Mg2Si5O12 (P2/c) by HSE06 => calculated band gap 6.87 eV
Ba$_2$WO$_5$ (I4cm) by r2SCAN => volume 18.0 Å³ per atom
Sr4Mg8In3Ga3Al2N16 (Cm) by r2SCAN => shear modulus μ 69 GPa, Young's modulus of elasticity 175 GPa
ThCu5Sn (Pnma), (112) surface by r2SCAN+rVV10 => E$_{surf}$ 1.79 J/m²
BaLu$_2$MnO$_5$ (100) (Pnma) by r2SCAN+U => E$_{surf}$ 1.14 J/m²
Be2BPN4 (Pc) by HSE06 => heat of formation -1.13 eV per atom
Ag2InAlO4 (P-3m1) by AMSET without the carriers' screening of phonons (r2SCAN's bands fitted to HSE06's, with spin-orbit coupling) => μ$_h$ (AMSET, 600 K) 3 cm²/Vs, maximum p-type power factor at 600 K from AMSET 16.9 μW/(cm K²), S (AMSET, p = 10¹⁹ cm⁻³, T = 600 K) 609 μV K⁻¹, peak p-type ZT at 600 K with an assumed lattice thermal conductivity 0.76, second-best-axis μ$_p$ at 600 K computed with AMSET 4 cm²/Vs, polar optical phonon scattering rate of holes in the pure crystal at 600 K 206.0 per ps
BaCu$_6$O$_4$ (P2$_1$/c), temperature: 300 by Boltzmann equation in PET-MAD, on a structure that the potential relaxed and DFT didn't => proportion of lattice thermal conductivity due to interband phonon tunnelling at 300 K (Boltzmann transport, machine-learned interatomic potential) 39.42 %, fraction of the scattering of heat-carrying phonons arising from four-phonon (4ph) processes at 300 K in a Boltzmann transport calculation with a machine learning interatomic potential (MLIP) 12.4 %, MFP below which phonons contribute 50% of κ$_{lat}$ at 300 K (ML potential, BTE) 8.8 nm, κ$_L$ along a at 300 K (MLIP, BTE) 0.75 W/m-K, BTE-calculated LTC along the b axis at 300 K using a machine-learning force field (MLFF) 0.92 W/m-K, lattice thermal conductivity along the c axis at 300 K (BTE, MLIP) 0.80 W/m-K
La3AlCrTe7 (P63) by r2SCAN => volume 32.1 Å³ per atom
Ga$_2$HfO$_5$ (C2/m), temperature: 300 by Boltzmann equation in r2SCAN => avg. lattice thermal conductivity (LTC) at 300 K with the r2SCAN meta-GGA 7.9 W/m-K, lowest directional κ$_L$ at 300 K (r2SCAN, phonon BTE) 3.75 W/m-K, ratio of largest to smallest principal lattice thermal conductivity at 300 K from the phonon Boltzmann equation at the r²SCAN level 3.54, mean relative spectral width of the phonon modes at 300 K from Boltzmann transport theory at the r²SCAN level 1.79 %, relative coherence contribution to the lattice thermal conductivity at 300 K (BTE, r2SCAN) 4.43 %
Hf$_4$Ru$_3$CuSb$_4$ (P$\bar{4}$3m), spin-orbit: if heavy by the Boltzmann equation for a metal (on r2SCAN's electron-phonon coupling, with PBEsol's spin-orbit correction) => ρ$_{ph}$(300 K) 75.63 μΩ-cm, ρ$_{ph}$(300 K) along the best-conducting direction (r2SCAN, SOC-corrected where applicable) 75.63 μΩ-cm, maximum-to-minimum directional resistivity ratio from r2SCAN with any spin-orbit coupling correction 1.00, electron MFP at 300 K 3.8 nm, r2SCAN Drude scattering time τ of electrons at 300 K, including any SOC correction 11.6 fs, electrical resistivity of a square nanowire 8 nm wide at 300 K (r2SCAN, with any SOC correction) 106.3 μΩ-cm
Ca$_2$LaNdO$_4$ (110) (Imma) by r2SCAN => E$_{surf}$ 0.82 J/m²